Computed values

| Crystal | Symmetry | Method | Result |
|---|---|---|---|
| LiTl₂YBr₆ | P2₁/c | r²SCAN+rVV10 | mean atoms-in-molecules (AIM) charge on Li 0.92 e; mean atoms-in-molecules (AIM) charge on Tl 0.71 e; mean atoms-in-molecules (AIM) charge on Y 2.09 e; mean atoms-in-molecules (AIM) charge on Br -0.74 e |
| Ca(AsF6)F | P-1 | DFT (r2SCAN) | mean atoms-in-molecules (AIM) charge on Ca 1.73 e; mean atoms-in-molecules (AIM) charge on As 3.29 e; mean atoms-in-molecules (AIM) charge on F -0.72 e |
| ordered YSb₀.₈P₀.₂ | I4/mmm | r²SCAN+rVV10 | mean atoms-in-molecules (AIM) charge on Y 1.76 e; mean atoms-in-molecules (AIM) charge on Sb -1.72 e; mean atoms-in-molecules (AIM) charge on P -1.92 e |
| Pd₅AgAs | P4/mmm | DFT (r2SCAN) | mean atoms-in-molecules (AIM) charge on Pd -0.08 e; mean atoms-in-molecules (AIM) charge on Ag 0.15 e; mean atoms-in-molecules (AIM) charge on As 0.27 e |